At the RPBE//r2SCAN+rVV10 level, the etch step COF2(g) → COF (on 1 O and 1 Ti) + F (on 1 Ti) (COF2 breaking its C-F bond) on bare TiO$_{2}$ anatase (001) (surface area of 1.28 nm² per cell) (remark: not checked against measurements; a barrierless path may exist; a higher saddle may lie on the way; the path starts from an adduct; the saddle covers only a later part of the step; the saddle covers only part of the step; the surface is metastable, as it has a lower form) shows a reverse activation energy of 1.12 eV.